At the rev-vdW-DF2 level, triclinic SSbSiTe₂ (P1) shows a median optical transition energy E_med of 2.537 eV, a mixing energy relative to SiSbTe₃ and SiSbS₃ in the R3̄ structure of 15.58 meV per atom and a harmonic mean of the directional hole effective masses of 0.572 mₑ.
According to r2SCAN, a neutral native Pd interstitial in rhombohedral AuPd₃Sb₆Sn₂ (R3̄) (24-atom cell) has an average DOS within approximately ±0.4 eV of the Fermi level of 0.393 states/eV per atom.
At the GFN1-xTB (tight binding) level, a substitutional B impurity at the C site (site 2 of 2) in monoclinic CSi₇ (Cm) (1 in 4) shows an average DOS within approximately ±0.4 eV of the Fermi level of 0.162 states/eV per atom.
At the optB86b-vdW level, a neutral Ti antisite on the Al site (site 1 of 7) in tetragonal Al₁₁Ti₅ (P4mm) (32-atom cell, Ti-rich) (remark: doubtful: it includes the strain energy of another functional's geometry) shows a defect formation energy of -0.2 eV.